Simulation summary

compound, space group, system, method, remark, result
Ga1 Mn1 Ru1 Ta1, "F-43m, No. 216", -, OFR2, -, density of states within about 0.2 eV of the Fermi energy 0.789 states/eV per atom; mean Fermi speed 2.058 10⁵ m/s; DOS spin polarization near E_F -87.65 %; maximum local spin moment 1.004 Bohr magnetons
H1 O2 Yb1, "P21/m, No. 11", -, r²SCAN, -, volume 10.2 Å³/atom
Ru1 Sn1, "Pm-3m, No. 221", "neutral Ru vacancy (VRu), 32-atom supercell", rVV10, -, theoretical ε(lowest unoccupied) − ε(highest occupied) 0.000 eV
Mo1 N1 Ta1, "P4/nmm, No. 129", "Zr on the Ta site (ZrTa), 1 out of 8", DFT-LDA, -, density of states within about 0.4 eV of the Fermi energy 0.281 states/eV per atom
Ge2 Hf1 O8 Ti1, "Imm2, No. 44", -, DFT-LDA, doubtful: it includes the strain energy of another functional's geometry, ΔE_f -2.78 eV per atom
MnBiS2Br, C2/m, "(100) surface, 18.7 Å film", r²SCAN, not the ground state, E_vac − E_CBM 3.83 eV
Cu1 Np1 O1 P1(100), "P4/nmm, No. 129", d_slab = 3.7 Å, r2SCAN+SOC, -, electron work function 4.15 eV
Co2 Fe1 Ni2 Ru3, "Fmm2, No. 42", -, PBEsol+DMFT, -, theoretical band gap 0.00 eV
BaAu2O2, Fddd, -, r²SCAN, doubtful, unit-cell parameter c 10.61 Å
Au1 Pd1 Sc2(110), "P4/mmm, No. 123", d_slab = 4.7 Å, HSE, -, electron work function 3.47 eV
Ru4Ir4Ni, I4/mmm, "(001) surface, 3.8 Å film", r²SCAN, -, surface energy γ 3.09 J/m^2
Co1 Fe4 Mn4, "I4/mmm, No. 139", -, GGA-PBEsol, -, total magnetic moment per atom 1.56 μ_B/atom
Ag3Cu2InSn2, Pm, "Au substituting for Ag (next to 2 Ag, 4 Cu, 2 In and 3 Sn), 1 in 12", HISS, -, density of states within about 0.4 eV of the Fermi energy 0.241 states/eV per atom
CaRhSb2, P4/nmm, "(101) surface, 7.9 Å film", v2-sregTM, -, electron work function 4.31 eV
Ge3 Ti2 Zn1, -, "(110) film, about 8 Å thick, orientation given in the ordered crystal's axes, with manganese in place of the outermost titanium", HSE, doubtful, electron work function 4.49 eV
F4 Ni1 Sr1(010), "Cmc21, No. 36", d_slab = 7.2 Å, r2SCAN+rVV10, not the ground state, maximum local spin moment 1.754 Bohr magnetons